Calculated properties

## Al3 Ir1 Sc2 (P6$_{3}$/mmc, #194), 193Ir Mössbauer spectrum
DFT-r2SCAN results
Ir quadrupole splitting: 0.48 mm/s
electric field gradient V$_{zz}$ at Ir: 3.13 ×10²¹ V/m²
EFG asymmetry parameter η at the Ir site: 0.00

## C$_{10}$H$_{9}$AuBrNS (P$\bar{1}$, #2), 197Au Mössbauer spectrum
r2SCAN+rVV10 results
Au quadrupole splitting: -6.67 mm/s
electric field gradient V$_{zz}$ at Au: -62.9 ×10²¹ V/m²
EFG asymmetry parameter η at the Au site: 0.05

## Al4 Au1 Ru1 Y2 (Amm2, #38), 197Au Mössbauer spectrum
DFT-r2SCAN results
Au quadrupole splitting: 2.11 mm/s
electric field gradient V$_{zz}$ at Au: 19.9 ×10²¹ V/m²
EFG asymmetry parameter η at the Au site: 0.05

## Rb2AuI (R-3m), 197Au Mössbauer spectrum
r2SCAN+rVV10 results
Au quadrupole splitting: -0.14 mm/s
electric field gradient V$_{zz}$ at Au: -1.32 ×10²¹ V/m²
EFG asymmetry parameter η at the Au site: 0.00

## Ir1 Pd5 Te12 (C2/m, #12), 193Ir Mössbauer spectrum
r2SCAN+rVV10 results
Ir quadrupole splitting: 1.67 mm/s
electric field gradient V$_{zz}$ at Ir: 10.9 ×10²¹ V/m²
EFG asymmetry parameter η at the Ir site: 0.03

## Au1 Bi1 Rb2 (Cmcm, #63), 197Au Mössbauer spectrum
r2SCAN+rVV10 results
Au quadrupole splitting: -4.73 mm/s
electric field gradient V$_{zz}$ at Au: -44.5 ×10²¹ V/m²
EFG asymmetry parameter η at the Au site: 0.11

## Ag1 Au6 Ba2 Si1 (R$\bar{3}$m, #166), 197Au Mössbauer spectrum
DFT-r2SCAN results
Au quadrupole splitting: -2.59 mm/s
electric field gradient V$_{zz}$ at Au: -24.4 ×10²¹ V/m²
EFG asymmetry parameter η at the Au site: 0.07

## Au2 Ca1 Ga2 Zn2 (R$\bar{3}$m, #166), 197Au Mössbauer spectrum
DFT-r2SCAN results
Au quadrupole splitting: 1.14 mm/s
electric field gradient V$_{zz}$ at Au: 10.7 ×10²¹ V/m²
EFG asymmetry parameter η at the Au site: 0.00

## Au1 Ga2 In2 (P4/mbm, #127), 197Au Mössbauer spectrum
DFT-r2SCAN results
Au quadrupole splitting: 2.32 mm/s
electric field gradient V$_{zz}$ at Au: 21.9 ×10²¹ V/m²
EFG asymmetry parameter η at the Au site: 0.00

## MgAuZn2 (Pmmn), 197Au Mössbauer spectrum
DFT-r2SCAN results
Au quadrupole splitting: -0.55 mm/s
electric field gradient V$_{zz}$ at Au: -5.06 ×10²¹ V/m²
EFG asymmetry parameter η at the Au site: 0.40

## Au2 Ir1 Ti2 (Cmmm, #65), 193Ir Mössbauer spectrum
DFT-r2SCAN results
Ir quadrupole splitting: -0.31 mm/s
electric field gradient V$_{zz}$ at Ir: -2.03 ×10²¹ V/m²
EFG asymmetry parameter η at the Ir site: 0.12

## Au2 Ce1 La2 Si4 Zn2 (Immm, #71), 197Au Mössbauer spectrum
DFT-r2SCAN results
Au quadrupole splitting: 3.17 mm/s
electric field gradient V$_{zz}$ at Au: 29.7 ×10²¹ V/m²
EFG asymmetry parameter η at the Au site: 0.21

## Au2 Sn2 Sr1 (C2/m, #12), 197Au Mössbauer spectrum
DFT-r2SCAN results
Au quadrupole splitting: 0.95 mm/s
electric field gradient V$_{zz}$ at Au: 7.75 ×10²¹ V/m²
EFG asymmetry parameter η at the Au site: 0.99

## Au1 Po2 Rb1 (P4/mbm, #127), 197Au Mössbauer spectrum
r2SCAN+rVV10 results
Au quadrupole splitting: 2.58 mm/s
electric field gradient V$_{zz}$ at Au: 24.0 ×10²¹ V/m²
EFG asymmetry parameter η at the Au site: 0.25

## Ac2 Au1 Ir1 O8 (P$\bar{1}$, #2), 193Ir Mössbauer spectrum
DFT-r2SCAN results
Ir quadrupole splitting: 3.04 mm/s
electric field gradient V$_{zz}$ at Ir: 18.6 ×10²¹ V/m²
EFG asymmetry parameter η at the Ir site: 0.61

## In1 Ir1 Sn1 Sr1 (R3m, #160), 193Ir Mössbauer spectrum
DFT-r2SCAN results
Ir quadrupole splitting: 2.83 mm/s
electric field gradient V$_{zz}$ at Ir: 18.3 ×10²¹ V/m²
EFG asymmetry parameter η at the Ir site: 0.00

## Ir2 Mg3 Ti1 (Fd$\bar{3}$m, #227), 193Ir Mössbauer spectrum
DFT-r2SCAN results
Ir quadrupole splitting: -1.20 mm/s
electric field gradient V$_{zz}$ at Ir: -7.77 ×10²¹ V/m²
EFG asymmetry parameter η at the Ir site: 0.00

## Al3 Au1 Rh2 Zr3 (P$\bar{6}$2m, #189), 197Au Mössbauer spectrum
DFT-r2SCAN results
Au quadrupole splitting: 2.81 mm/s
electric field gradient V$_{zz}$ at Au: 26.5 ×10²¹ V/m²
EFG asymmetry parameter η at the Au site: 0.00

## Al1 Au1 Er1 (Pnma, #62), 197Au Mössbauer spectrum
DFT-r2SCAN results
Au quadrupole splitting: 1.37 mm/s
electric field gradient V$_{zz}$ at Au: 12.0 ×10²¹ V/m²
EFG asymmetry parameter η at the Au site: 0.69

## Ba1 Ir1 Zr1 (P4/nmm, #129), 193Ir Mössbauer spectrum
DFT-r2SCAN results
Ir quadrupole splitting: 0.27 mm/s
electric field gradient V$_{zz}$ at Ir: 1.76 ×10²¹ V/m²
EFG asymmetry parameter η at the Ir site: 0.00

## BaMg2Au2Ga2 (R-3m), 197Au Mössbauer spectrum
DFT-r2SCAN results
Au quadrupole splitting: 1.84 mm/s
electric field gradient V$_{zz}$ at Au: 17.4 ×10²¹ V/m²
EFG asymmetry parameter η at the Au site: 0.00

## Au1 Sc1 Se3 Sr1 (C2/m, #12), 197Au Mössbauer spectrum
DFT-r2SCAN results
Au quadrupole splitting: 1.20 mm/s
electric field gradient V$_{zz}$ at Au: 11.2 ×10²¹ V/m²
EFG asymmetry parameter η at the Au site: 0.31

## Au4 In1 Mg1 Y2 (P4/mmm, #123), 197Au Mössbauer spectrum
DFT-r2SCAN results
Au quadrupole splitting: 0.12 mm/s
electric field gradient V$_{zz}$ at Au: 1.11 ×10²¹ V/m²
EFG asymmetry parameter η at the Au site: 0.33

## Au2 Mo1 Ti2 (Cmmm, #65), 197Au Mössbauer spectrum
DFT-r2SCAN results
Au quadrupole splitting: -3.40 mm/s
electric field gradient V$_{zz}$ at Au: -28.4 ×10²¹ V/m²
EFG asymmetry parameter η at the Au site: 0.91

## LiMg4PdAu2 (R-3m), 197Au Mössbauer spectrum
DFT-r2SCAN results
Au quadrupole splitting: -0.13 mm/s
electric field gradient V$_{zz}$ at Au: -1.26 ×10²¹ V/m²
EFG asymmetry parameter η at the Au site: 0.00

## Bi1 Cd1 Ir1 O6 (P$\bar{3}$1c, #163), 193Ir Mössbauer spectrum
DFT-r2SCAN results
Ir quadrupole splitting: 0.69 mm/s
electric field gradient V$_{zz}$ at Ir: 4.47 ×10²¹ V/m²
EFG asymmetry parameter η at the Ir site: 0.00

## Au1 Rh1 Ti2 (P4/mmm, #123), 197Au Mössbauer spectrum
DFT-r2SCAN results
Au quadrupole splitting: -0.27 mm/s
electric field gradient V$_{zz}$ at Au: -2.55 ×10²¹ V/m²
EFG asymmetry parameter η at the Au site: 0.00

## CsIrPoO6 (Imma), 193Ir Mössbauer spectrum
DFT-r2SCAN results
Ir quadrupole splitting: -1.15 mm/s
electric field gradient V$_{zz}$ at Ir: -6.91 ×10²¹ V/m²
EFG asymmetry parameter η at the Ir site: 0.71

## Au1 Ga1 U1 (P6$_{3}$/mmc, #194), 197Au Mössbauer spectrum
DFT-r2SCAN results
Au quadrupole splitting: 0.31 mm/s
electric field gradient V$_{zz}$ at Au: 2.92 ×10²¹ V/m²
EFG asymmetry parameter η at the Au site: 0.17

## NiPd12Au6 (R-3), 197Au Mössbauer spectrum
DFT-r2SCAN results
Au quadrupole splitting: -0.12 mm/s
electric field gradient V$_{zz}$ at Au: -1.13 ×10²¹ V/m²
EFG asymmetry parameter η at the Au site: 0.32

## Au2ZnSb (R-3m), 197Au Mössbauer spectrum
DFT-r2SCAN results
Au quadrupole splitting: 0.40 mm/s
electric field gradient V$_{zz}$ at Au: 3.78 ×10²¹ V/m²
EFG asymmetry parameter η at the Au site: 0.00

## Ir1 Se4 V1 (Cm, #8), 193Ir Mössbauer spectrum
r2SCAN+rVV10 results
Ir quadrupole splitting: 1.53 mm/s
electric field gradient V$_{zz}$ at Ir: 9.77 ×10²¹ V/m²
EFG asymmetry parameter η at the Ir site: 0.32